Computed values

- additional tin atom in the amorphous LaAlO3 matrix, charge state +2, averaged over cells: HSE06 on r²SCAN geometries (remark: not checked against measurements; a learned potential made the glass; a lower path may be missing) migration barrier over 10 Å from the lowest-energy site 3.04 eV
- extra silver atom in amorphous SiO2 with an OH content of one group per six Si atoms, charge state +1, averaged over cells: HSE06 on r²SCAN geometries (remark: not checked against measurements; the glass is a bond-switching model) migration barrier over 10 Å from the lowest-energy site 0.56 eV
- additional rhodium atom in the amorphous Ge2As3Se5 matrix, charge state +1, averaged over cells: PBEsol on r²SCAN geometries (remark: not checked against measurements; a learned potential made the glass; the guest binds to a flaw of the glass in some cells; may be too low, as a lower state was found; a lower path may be missing) migration barrier over 10 Å from the lowest-energy site 1.62 eV
- sp²-bonded amorphous BN with a single Sr interstitial, charge state +2, averaged over cells: r²SCAN+rVV10 on r²SCAN geometries (remark: not checked against measurements; the glass is a bond-switching model; the glass settles at the lowest site, which raises the barrier) migration barrier over 10 Å from the lowest-energy site 3.00 eV
- additional lanthanum atom in the amorphous Na2Si2O5 matrix, charge state +3, averaged over cells: DD-PBE0 on r²SCAN geometries (remark: not checked against measurements; a learned potential made the glass; a saddle is unconfirmed; a lower path may be missing) migration barrier over 10 Å from the lowest-energy site 3.35 eV
- extra Ni atom in FSG dielectric (SiOF) (7% F), charge state 0, averaged over cells: HSE06 on r²SCAN geometries (remark: not checked against measurements; the glass is a bond-switching model; an electronic state is unsure) migration barrier over 10 Å from the lowest-energy site 1.12 eV